Calculated properties

When MoO2Br2 adsorbed on a full inhibitor layer of (dimethylamino)trimethylsilane (bound by SiMe3(NMe2) + H* → SiC3H9* + C2H7N; 2.7 per nm²), less one molecule per cell, on amorphous Al2O3 with 7.2 OH per nm² (1.11 nm² cell) is calculated with HSE06-D3(BJ)//r2SCAN+rVV10 (remark: not checked against measurements; one patch of a glass that a learned potential made; the slab has a lower form), the molecular adsorption energy (negative if bound) is -1.61 eV.
When a full inhibitor layer of acetic acid (bound by AcOH → C2H3O2* + ½ H2) on pristine Co(0001) (1.47 nm² cell, 6.8 molecules per nm²) is calculated with optB88-vdW//r2SCAN+rVV10 (remark: r2SCAN+rVV10 missed its lab check on layers' densities and losses), the mean reaction energy per molecule is -1.05 eV and the reaction energy of putting back the most weakly held molecule is -0.86 eV.
When SiHF* dissociation to SiF* and H* on Mo/Si-terminated t-MoSi2(110) is calculated with rev-vdW-DF2 (remark: this method missed its lab check), the activation barrier from the adsorbed reactant is 0.64 eV.
When a neutral C atom on Ge's site in clean Ge(001)-(2×1) (1.28 nm² cell) is calculated with rev-vdW-DF2//r2SCAN+rVV10 (remark: r2SCAN+rVV10 missed its lab check), the segregation energy from the ninth atomic layer to the sixth atomic layer (negative if favourable) is -0.08 eV.
We ran r2SCAN on heavily zinc-doped GaAs (F-43m, 1.4×10²¹ dopant atoms/cm³ on 6.25% of the gallium sites) (periodic array of neutral dopants, at the undoped r2SCAN lattice, no spin-orbit coupling) (remark: not checked against measurements) and found that its Fermi level below the valence band edge (undoped host with as many holes in jellium) is 0.346 eV.
When the reactant complex of the gas-phase oxidative addition RhCl(CO) + HI → RhHClI(CO) (triplet) is calculated with r2SCAN-D4//ωB97X-D3(BJ) (remark: not checked against measurements), the enthalpy at 298 K relative to the separated reactants is -56.2 kJ/mol.
We ran r2SCAN on interstitial As in 4H-SiC (P63mc) (in the lowest form on its migration path) (remark: a rival form or path lies close; the supercell may bias an open shell's anisotropy; not checked against measurements) and found that its lowest principal value of the elastic dipole (positive if it expands the crystal) (charge +1, Fermi level at the valence band top) is 33.1 eV, its middle principal value of the elastic dipole (positive if it expands the crystal) (charge +1, Fermi level at the valence band top) is 33.4 eV and its highest principal value of the elastic dipole (positive if it expands the crystal) (charge +1, Fermi level at the valence band top) is 53.9 eV.
We ran r2SCAN-D4//rev-vdW-DF2 on solid Al(C7H9O2)3 (C7H9O2 has SMILES CC(=O)C1=C([O-])CCC1) (molecular crystal, space group P21/c, 4 formula units per primitive cell) (remark: the same calculation in rev-vdW-DF2 missed its lab check on differences between like compounds) and found that its static sublimation energy (no vibrations) is 172.1 kJ/mol, its sublimation enthalpy at 298 K (estimated as the static energy minus 2RT) is 167.1 kJ/mol and its D4 dispersion part of the static sublimation energy is 105.8 kJ/mol.
When plasma-free ALD of Ir metal on Ir(211) by successive pulses of Ir(CH2CHCH2)3, O2 and H2 (doses: 10 Pa for 2 s then 100 Pa for 10 s then 100 Pa for 10 s, with 5 s purges) is calculated with a mean-field microkinetic model on RPBE//rev-vdW-DF2 (worse than guessing on published processes) (remark: this model missed its lab check; every site acts as a step edge in the model; the precursor already loosens a ligand as it lands; the model has no sink for the precursor's carbon, so any that stays limits growth; no sign that the precursor is stable; near this end, etching may be this functional's error), the highest temperature of the ALD window (scanned from 50 to 400 °C) is 125 °C.
We ran rev-vdW-DF2 on the reaction MoHO2Cl* + H* → MoO2Cl* + H2* on the Mo(110) surface and found that its Mo-H distance in the transition state (breaking bond) is 2.87 Å, its H-H distance in the transition state (forming bond) is 1.13 Å, its magnitude of the transition state's imaginary frequency (rigid slab) is 816 cm-1, its net Bader charge on the adsorbate in the transition state is -2.37 e and its zero-point correction to the forward barrier is -0.08 eV.
We ran r2SCAN ΔSCF on r2SCAN+rVV10 geometries on an Al atom (bonded to 3 N, and to N of the surface) of intact adsorbed Al(NMe2)3 on (0001)-oriented β-Si3N4 with surface concentrations of 6.0 × 10¹⁴ NH2/cm² and 6.0 × 10¹⁴ NH/cm² (coverage 0.67 per nm²) (remark: its lab check passed, but had no case like this; its calibration, in a metal, may not carry over) and found that its core-level Al 2p3/2 binding energy (from the vacuum level of the adsorbate-free surface, calibrated to one measured line) is 76.64 eV.
We ran r2SCAN+rVV10 on one Xe atom in amorphous silicon oxycarbide with 9% C and no H (modelled as Si42C10O64) (at one cell's bottleneck, in a ring of 7 Si and 7 O atoms, centred 2.31 Å from the nearest atom of the undisturbed glass, closest contact Xe to O 2.70 Å, at the transition state) (remark: the glass is a bond-switching model) and found that its harmonic wavenumber of the guest with the glass held still (highest mode) is 170 cm-1 and its harmonic wavenumber of the guest with the glass held still (2nd highest mode) is 120 cm-1.